{"formula": "GaN", "case": "Ga-site Be (Be_Ga), charge 0, spin 1/2, about C3v symmetry, nucleus: Ga with 4 N at 1.94 to 1.95 Å, 4.37 Å from the atom with the most spin, mean of 6 alike", "xc": "HSE", "remark": "the isotropic part lacks core polarization", "⁶⁹Ga isotropic hyperfine coupling [MHz]": -6.05, "axial hyperfine coupling constant b of ⁶⁹Ga (with A∥ = a + 2b) [MHz]": 0.78}
{"formula": "zinc-blende GaAs", "sg": "F-43m", "case": "Cr on Ga's site, charge -1, spin 2, about Cs symmetry, nucleus: Ga with 4 As at 2.41 to 2.46 Å, 4.07 Å from the atom with the most spin, mean of 2 alike", "xc": "PBEsol on HSE06 geometries", "remark": "the isotropic part lacks core polarization", "⁶⁹Ga isotropic hyperfine coupling [MHz]": 34.4, "axial hyperfine coupling constant b of ⁶⁹Ga (with A∥ = a + 2b) [MHz]": 0.63}